{"formula": "α-Al2O3", "case": "C_Al–N_O center, charge -1, spin 1/2, about C1 symmetry, nucleus: Al with 5 O at 1.76 to 2.08 Å and 1 N at 1.99 Å, 2.96 Å from the atom with the most spin", "xc": "PBEsol on HSE06 geometries", "remark": "this charge is never the stable one; the isotropic part lacks core polarization", "isotropic hyperfine parameter a for ²⁷Al [MHz]": 79.0, "axial part b of the aluminum-27 hyperfine interaction (A∥ = A_iso + 2b) [MHz]": 3.93}
{"formula": "wurtzite AlN", "sg": "P63mc", "case": "vacancy of Al next to interstitial H, charge +1, spin 3/2, about Cs symmetry, nucleus: Al with 4 N at 1.87 to 1.89 Å, 1.89 Å from the atom with the most spin, mean of 2 alike", "xc": "DD-PBE0 on HSE06 geometries", "remark": "a state with opposed spins is lower; the ground state is unsure; the isotropic part lacks core polarization", "isotropic hyperfine parameter a for ²⁷Al [MHz]": -9.59, "axial part b of the aluminum-27 hyperfine interaction (A∥ = A_iso + 2b) [MHz]": 0.30}